| crystal | symmetry | system | method | remark | result |
|---|---|---|---|---|---|
| a-InGaZnO₄ (low density, 5.53 g/cc) | - | Zn atom (bonded to 4 O at 1.93 to 2.09 Å), defect-free, melt-quenched sample 5 | LAK on r2SCAN geometries | such values missed their lab check; a learned potential made the glass | C_Q(⁶⁷Zn) 17.9 MHz |
| the gas-phase dissociative electron attachment e⁻ + PtCl4 → PtCl3⁻ + Cl | - | - | r2SCAN-D4//ωB97X-D3(BJ) | not checked against measurements | minimum energy thermochemically required for the reaction at 0 K -1.57 eV |
| TaSi₂ | P6₂22 | randomly located tantalum vacancy defects (V_Ta), 17% of Ta sites, equivalent to 5.8 per 100 total lattice sites | r2SCAN on PBEsol geometries | - | approximate relative contribution of tantalum to the PDOS at EF 75 %; approximate relative contribution of silicon to the PDOS at EF 25 % |
| H-passivated Ge(100)-2×1 with each dimer atom bonded to one H | - | reaction Ge-H* + SiH2Cl2 → Ge-Cl* + SiH3Cl, cell footprint 1.28 nm² | r2SCAN+rVV10 | this method missed its lab check on barriers | energy barrier with respect to the adsorbed state 1.35 eV; apparent barrier (transition state vs. separated reactants) 1.05 eV |
| gas-phase dissociative ionization e⁻ + MoCl2(OMe) → MoCl(OMe)⁺ + Cl + 2 e⁻ | - | - | PBE0-D3(BJ)//ωB97X-D3(BJ) | not checked against measurements | minimum energy thermochemically required for the reaction at 0 K 11.62 eV |
| cyclo[C(CHCH)CHCHCHCHCH]* → cyclo[C(CHC)CHCHCHCHCH]* + H* on Ru(101̄1) | - | - | RPBE//rev-vdW-DF2 | not checked against measurements | energy change of the surface reaction, each species adsorbed on its own -0.34 eV |
| first transition state in the aqueous cleavage of the Si-Si bond of SiH(SiH3)(OH)-SiH3 (a cluster model of silicon) by F⁻ | - | 3 further explicit waters, etchant at 1 mol/L, associative path; at this point: Si-F forms | B3LYP-D4/C-PCM | - | distance between the central Si and the leaving Si 2.349 Å; magnitude of the imaginary vibrational frequency 86 cm^-1; Si···F distance for the bond being formed 2.118 Å; ∠(forming bond, bond to LG) 81 ° |
| polar orthorhombic (Pca21) ZrO2 with Sc on 6.25% of the cation sites and compensating vacancies on 1.56% of the O sites | - | clamped to the polar phase's (001) plane at 0% biaxial strain, in its own lowest orientation, one quasi-random Zr30Sc2O63 cell | r2SCAN+rVV10 | - | volume per cation 33.89 Å³; average in-plane stress (positive = tensile, negative = compressive) 0.0 GPa |
| Si(111) terminated with one F per outermost Si atom | - | etch step F2(g) → F (on a further Si) + F (on its neighbour Si and a further Si), with the surface's Si-Si parted (the first reaction of F2 near the Si-Si back bond of (*Si)2SiF2; once the site has reacted with 1 F2), simulation cell with a 1.15 nm² cross-section parallel to the surface | transition-state theory on rev-vdW-DF2//r2SCAN+rVV10 | r2SCAN+rVV10 missed its lab check on barriers; a lower path may exist; an adsorbed atom starts beneath the surface; another bond may react more easily | log10 of the rate of passing over the activation barrier in s⁻¹ per available site, gas reactant at 1 Torr, 25 °C 2.0; log10 of the rate of passing over the activation barrier in s⁻¹ per available site, gas reactant at 1 Torr, 250 °C 2.6; log10 of the rate of passing over the activation barrier in s⁻¹ per available site, gas reactant at 1 Torr, 600 °C 3.2 |
| fluorite-type NiSi₂ | - | antisite Ni on the Si sublattice | GGA-PBEsol | not checked against measurements | ΔEf at a hydrostatic volume change ΔV/V0 = -1.5% -115 meV; ΔEf at a hydrostatic volume change ΔV/V0 = +1.5% 110 meV; formation energy relative to the unstrained crystal at -2% biaxial strain in the (001) plane -45 meV; formation energy relative to the unstrained crystal at +2% biaxial strain in the (001) plane 148 meV; change in defect formation energy at -1% strain under uniaxial stress along [100] -5 meV; change in defect formation energy at +1% strain under uniaxial stress along [100] 19 meV |
| the reaction Al(CH3)2Cl* + RuF5* → Al(CH3)2ClF* + RuF4* on Al-terminated RuAl(100) | - | - | harmonic transition-state theory on rev-vdW-DF2 | this method missed its lab check on barriers | log10(kf/s⁻¹) at 200 °C, per site at unit coverages 8.4; log10(kf/s⁻¹) at 300 °C, per site at unit coverages 9.3; log10(kf/s⁻¹) at 400 °C, per site at unit coverages 9.9; log10(k_rev/s⁻¹) at 300 °C, per site at unit coverages -10.3 |
| Cr on W's site beside O on Se's site in free-standing monolayer 2H-WSe2 | - | - | rev-vdW-DF2 | its spin or shape changed in this method; not checked against measurements | formation energy when neutral (from bcc Cr, O2 gas, bcc W and solid Se) -1.37 eV |
| clean C54 TiSi₂(001) surface | - | surface Ti atom (bonded to 8 Si, and to F of the adsorbate; 0.1 Å above the adsorbate-free surface's top heavy atom) beside intact adsorbed MoF6, at a coverage of 0.64/nm² | r2SCAN ΔSCF on r2SCAN+rVV10 geometries | its lab check passed, but had no case like this; the thin slab distorts; the surface is metastable, as it has a lower form; partly dissociated, with a bond stretched by over 18%; at best metastable, as a reacted form is lower; a bond of the surface opens | Ti 2p3/2 relative binding energy (substrate line set to zero) 0.85 eV; Ti 2p3/2 core-level shift excluding final-state screening, relative to the same line of the substrate 1.28 eV; relaxation contribution to the Ti 2p3/2 chemical shift with respect to the substrate peak -0.43 eV |
| gaseous GaH3(CO) | - | name: carbonyltrihydridogallium | binary-encounter-Bethe (BEB) theory on Hartree-Fock orbitals with an ωB97M-V threshold | not checked against measurements | electron-impact TICS at 100 eV 6.74 Å²; electron-impact TICS at 200 eV 5.56 Å²; electron-impact TICS at 500 eV 3.50 Å²; electron-impact TICS at 1000 eV 2.22 Å² |
| In-Ga-Zn oxide (amorphous, 1:1:4 metal atomic ratio) | - | Zn atom (bonded to 4 O at 1.93 to 2.12 Å), defect-free, melt-quenched sample 2 | r²SCAN | such values missed their lab check; a learned potential made the glass; the sign means little, as η is near 1 | C_Q(⁶⁷Zn) -19.3 MHz; EFG tensor asymmetry 1 |
| zinc-blende GaP | - | H on the P site, defect charge +2, H in a relaxed off-site position, scattering by free carriers excluded, 1e20 defects per cm³ | r2SCAN + T-matrix and Boltzmann transport | this method missed its lab check on dopants that give free carriers; the defect's scattering is probably a little low; rough, as an atom is too loosely held to be harmonic | lattice thermal conductivity κL at 300 K for a boundary mean free path of 20 nm 5.34 W/(m K); lattice thermal conductivity κL at 300 K for a boundary mean free path of 100 nm 9.22 W/(m K); lattice thermal conductivity κL at 300 K for a boundary mean free path of 1000 nm 13.6 W/(m K) |
| YMgCu4 | F-43m | - | LAK | not checked against measurements | ballistic conductance per unit area across the (001) plane 0.524 ×10¹⁵ S/m²; ballistic conductance per unit area across the (110) plane 0.580 ×10¹⁵ S/m²; ballistic conductance per unit area across the (111) plane 0.579 ×10¹⁵ S/m²; mean ballistic G/A, averaged over all planes 0.564 ×10¹⁵ S/m² |
| Al(C₂H₅)₃I + ScI₂ → Al(C₂H₅)₂I + Sc(C₂H₅)I₂ reaction with all species adsorbed on Al/Sc-terminated Al₃Sc(111) | - | - | RPBE//rev-vdW-DF2 | this method puts whole depositions too far uphill; an adsorbate has partly split | energy change of the surface reaction, each species adsorbed on its own -0.53 eV |
| third transition state in the aqueous cleavage of the Al-O bond of Al(OH)2(H2O)-OSi(OH)3 (a cluster model of a silicate of Al) by NH3 | - | 3 further explicit waters, etchant at 1 mol/L, a path on which the metal first binds the new group; at this point: Al-O breaks | ωB97M-V/SMD//B3LYP-D4 | - | Al-O Wiberg bond order (bond to the leaving group) 0.10; central Al atomic charge (IAO) 1.53 e; intrinsic atomic orbital (IAO) charge of the departing oxygen -0.90 e |
| CH adsorbed on the W(110) surface | - | - | optB88-vdW//rev-vdW-DF2 | the same calculation in rev-vdW-DF2 missed its lab check | E_f (vs. CH₄(g), H₂(g)) -0.05 eV |
| the gas-phase dissociative ionization e⁻ + InH2(OMe) → InH(OMe) + H⁺ + 2 e⁻ | - | - | B2GP-PLYP-D3(BJ)//ωB97X-D3(BJ) | not checked against measurements | minimum energy thermochemically required for the reaction at 0 K 16.42 eV |
| β-Si3N4(0001) with 6.0 NH2 and 6.0 NH per nm², after adsorbing 1.3 HF per nm² | - | 1.50 nm² cell | r2SCAN+rVV10 | - | shift of the vacuum level from the unmodified surface, relative to the potential deep in the slab 0.45 eV |
| HF* on Si-terminated tetragonal MoSi₂(112) with F* preadsorbed at 14.5 nm⁻² | - | 1.24 nm² of surface per periodic cell | optB88-vdW//rev-vdW-DF2 | the same calculation in rev-vdW-DF2 missed its lab check on clean surfaces; the surface itself rearranges; an adsorbed state may be short-lived; the layer has a lower arrangement that the search missed; may include a further rebuilding of the surface | energy of adsorption (negative = exothermic) -0.34 eV; weakening of adsorption relative to the clean surface (positive if weaker) -0.05 eV |
| gaseous Co(CO)2(NO)(CNMe) | - | name: dicarbonyl(methyl isocyanide)(nitrosyl)cobalt | B2GP-PLYP-D3(BJ)//ωB97X-D3(BJ) | an electronic state is unsure | IE_v 8.18 eV |